With DFT-r2SCAN, we obtain for an extra Na atom in amorphous SiOₓ with x = 1.5 (Fermi level at mid-gap) (remark: not checked against measurements; the glass is a bond-switching model) an energetically favoured charge state of 1 e. Calculations on an extra Li atom in amorphous SiO2 (Fermi level at mid-gap) with PBEsol on r2SCAN geometries (remark: not checked against measurements; a learned potential made the glass) yield an energetically favoured charge state of 1 e. Calculations on interstitial Mo in a-SiCN:H with 39 at.% H (E_F = E_CBM − E_g/2) with DFT-r2SCAN (remark: not checked against measurements; the glass is a bond-switching model; no lower charge was tried) yield an energetically favoured charge state of 0.00 e. Calculations on Mg on Ga's site at the threading edge (a-type) dislocation in GaN [P63mc] (Burgers vector 1/3⟨11-20⟩, line along [0001], glide plane (1-100), core structure: 5/7 ring, one defect per 10.4 Å of line) with HSE06 on r2SCAN geometries (remark: not checked against measurements) yield a most stable charge state at the dislocation core with the Fermi level 51% of the way up the gap of 0.00 e, a stable q (bulk site, E_F 51% of the way from VBM to CBM) of -1 e, a core-site defect level (0/-1) above bulk E_v of 1.82 eV and a 0/-1 charge-state transition energy in the bulk crystal, away from the dislocation, referenced to the bulk valence band edge of 0.11 eV. With HSE06 on r2SCAN geometries, we obtain for F_C at the C core of the basal-plane 90° Shockley partial dislocation in hexagonal carborundum [P63mc] (4H polytype, Burgers vector 1/3⟨1-100⟩, line along ⟨11-20⟩, glide plane (0001), core structure: glide set, with the double-period reconstruction, one defect per 12.3 Å of line) (remark: not checked against measurements) a most stable charge state at the dislocation core with the Fermi level at mid-gap of 1 e, a most stable charge state in the bulk with the Fermi level at mid-gap of 1 e, a core-site defect level (+1/-1) above bulk E_v of 2.62 eV, a +3/+1 charge-state transition energy in the bulk crystal, away from the dislocation, referenced to the bulk valence band edge of 1.12 eV, a +1/0 charge-state transition energy in the bulk crystal, away from the dislocation, referenced to the bulk valence band edge of 2.88 eV and a 0/-1 charge-state transition energy in the bulk crystal, away from the dislocation, referenced to the bulk valence band edge of 3.02 eV. Calculations on an excess Al atom in non-crystalline Ta3N5 (E_F = E_CBM − E_g/2) with HSE06 on r2SCAN geometries (remark: not checked against measurements; a learned potential made the glass) yield an energetically favoured charge state of 3 e. Calculations on O dopant on the C lattice site at the Shockley partial with 90° between its line and Burgers vector in cubic carbon [Fd-3m] (Burgers vector 1/6⟨112⟩, line along ⟨110⟩, glide plane (111), core structure: glide set, with the double-period reconstruction, one defect per 10.1 Å of line) with HSE06 on r2SCAN geometries (remark: not checked against measurements) yield a most stable charge state at the dislocation core with the Fermi level at mid-gap of 0.00 e, a most stable charge state in the bulk with the Fermi level at mid-gap of 0.00 e, a core-site defect level (+1/0) above bulk E_v of 1.18 eV, a core-site defect level (0/-1) above bulk E_v of 3.13 eV, a +2/+1 charge-state transition energy in the bulk crystal, away from the dislocation, referenced to the bulk valence band edge of 0.30 eV and a +1/0 charge-state transition energy in the bulk crystal, away from the dislocation, referenced to the bulk valence band edge of 2.06 eV. With DFT-r2SCAN, we obtain for an extra Li atom in amorphous Zn2SiO4 (Fermi level at mid-gap) (remark: not checked against measurements; a learned potential made the glass) an energetically favoured charge state of 1 e. With r2SCAN+rVV10 on r2SCAN geometries, we obtain for an extra Ru atom in amorphous TiO2 (Fermi level at mid-gap) (remark: not checked against measurements; a learned potential made the glass) an energetically favoured charge state of 4 e. Calculations on an extra Ga atom in fluorosilicate glass (SiOF) with 7% F (E_F = E_CBM − E_g/2) with PBEsol on r2SCAN geometries (remark: not checked against measurements; the glass is a bond-switching model) yield an energetically favoured charge state of 1 e. Calculations on an extra Cu atom in amorphous Al2SiO5 (Fermi level at mid-gap) with DFT-r2SCAN (remark: not checked against measurements; a learned potential made the glass) yield an energetically favoured charge state of 1 e. With DFT-r2SCAN, we obtain for interstitial Ga in a-Si:H with 10 at.% H (E_F = E_CBM − E_g/2) (remark: not checked against measurements; a learned potential made the glass; the cell was lower at charge 0, which isn't counted) an energetically favoured charge state of 1 e. Calculations on Sn on Si's site at the 90° Shockley partial in Si [Fd-3m] (Burgers vector 1/6⟨112⟩, line along ⟨110⟩, glide plane (111), core structure: glide set, with the double-period reconstruction, one defect per 15.4 Å of line) with HSE06 on r2SCAN geometries (remark: not checked against measurements) yield a most stable charge state at the dislocation core with the Fermi level at mid-gap of 0.00 e and a most stable charge state in the bulk with the Fermi level at mid-gap of 0.00 e. Calculations on a single K impurity in porous organosilicate glass (SiCOH) with methyl groups numbering two-thirds of the Si atoms (E_F = E_CBM − E_g/2) with r2SCAN+rVV10 on r2SCAN geometries (remark: not checked against measurements; the glass is a bond-switching model) yield an energetically favoured charge state of 1 e. Calculations on substitutional C on the As site at the Ga core of the Lomer edge dislocation in cubic gallium monoarsenide [F-43m] (Burgers vector 1/2⟨110⟩, line along ⟨110⟩, glide plane (001), core structure: 5/7 ring, one defect per 16.0 Å of line) with HSE06 on r2SCAN geometries (remark: not checked against measurements; the crystal between the cell's cores is strongly sheared) yield a most stable charge state at the dislocation core with the Fermi level 47% of the way up the gap of -1 e and a stable q (bulk site, E_F 47% of the way from VBM to CBM) of -1 e. With HSE06 on r2SCAN geometries, we obtain for an extra Li atom in organosilicate glass (SiCOH) with one methyl group to three Si (E_F = E_CBM − E_g/2) (remark: not checked against measurements; the glass is a bond-switching model) an energetically favoured charge state of 1 e. With PBEsol on r2SCAN geometries, we obtain for an extra Sb atom in fluorosilicate glass (SiOF) with 7% F (E_F = E_CBM − E_g/2) (remark: not checked against measurements; the glass is a bond-switching model) an energetically favoured charge state of 0.00 e. Calculations on an excess Rh atom in non-crystalline HfSiO4 (E_F = E_CBM − E_g/2) with PBEsol on r2SCAN geometries (remark: not checked against measurements; a learned potential made the glass) yield an energetically favoured charge state of 0.00 e. With r2SCAN+rVV10 on r2SCAN geometries, we obtain for an extra Co atom in fluorosilicate glass (SiOF) with 7% F (E_F = E_CBM − E_g/2) (remark: not checked against measurements; the glass is a bond-switching model) an energetically favoured charge state of 1 e. With DFT-r2SCAN, we obtain for an extra Zn atom in organosilicate glass (SiCOH) with one methyl group to three Si (E_F = E_CBM − E_g/2) (remark: not checked against measurements; the glass is a bond-switching model; no lower charge was tried) an energetically favoured charge state of 0.00 e. Calculations on interstitial Zn in a-SiN:H with 20 at.% H (E_F = E_CBM − E_g/2) with r2SCAN+rVV10 on r2SCAN geometries (remark: not checked against measurements; the glass is a bond-switching model; no lower charge was tried; the guest binds to a flaw of the glass in some cells) yield an energetically favoured charge state of 0.00 e. Calculations on an excess Mg atom in non-crystalline MgSiO3 (E_F = E_CBM − E_g/2) with DD-PBE0 on r2SCAN geometries (remark: not checked against measurements; a learned potential made the glass) yield an energetically favoured charge state of 2 e. With HSE06 on r2SCAN geometries, we obtain for an excess Li atom in non-crystalline Sc2O3 (E_F = E_CBM − E_g/2) (remark: not checked against measurements; a learned potential made the glass) an energetically favoured charge state of 1 e. With DFT-r2SCAN, we obtain for an extra Ca atom in amorphous Ta2O5 (Fermi level at mid-gap) (remark: not checked against measurements; a learned potential made the glass) an energetically favoured charge state of 2 e. Calculations on an extra Ru atom in amorphous In2O3 (Fermi level at mid-gap) with PBEsol on r2SCAN geometries (remark: not checked against measurements; a learned potential made the glass; an electronic state is unsure; charge or spin leaves the guest in some cells) yield an energetically favoured charge state of 4 e. With DD-PBE0 on r2SCAN geometries, we obtain for an extra Na atom in amorphous Y2O3 (Fermi level at mid-gap) (remark: not checked against measurements; a learned potential made the glass) an energetically favoured charge state of 1 e. Calculations on an excess K atom in non-crystalline Al2O3 (E_F = E_CBM − E_g/2) with DD-PBE0 on r2SCAN geometries (remark: not checked against measurements; a learned potential made the glass) yield an energetically favoured charge state of 1 e. Calculations on an extra Cu atom in amorphous SiO2 of ordinary density, built by bond switching (Fermi level at mid-gap) with DFT-r2SCAN (remark: not checked against measurements; the glass is a bond-switching model) yield an energetically favoured charge state of 1 e. With DFT-r2SCAN, we obtain for an excess Na atom in non-crystalline AlN (E_F = E_CBM − E_g/2) (remark: not checked against measurements; a learned potential made the glass) an energetically favoured charge state of 1 e. With PBEsol on r2SCAN geometries, we obtain for an extra Ga atom in organosilicate glass (SiCOH) with one methyl group to three Si (E_F = E_CBM − E_g/2) (remark: not checked against measurements; the glass is a bond-switching model) an energetically favoured charge state of 1 e. Calculations on an extra Ni atom in amorphous Al2O3 (Fermi level at mid-gap) with HSE06 on r2SCAN geometries (remark: not checked against measurements; a learned potential made the glass) yield an energetically favoured charge state of 2 e. With DD-PBE0 on r2SCAN geometries, we obtain for an extra Mg atom in amorphous InGaZnO4 (Fermi level at mid-gap) (remark: not checked against measurements; a learned potential made the glass) an energetically favoured charge state of 2 e.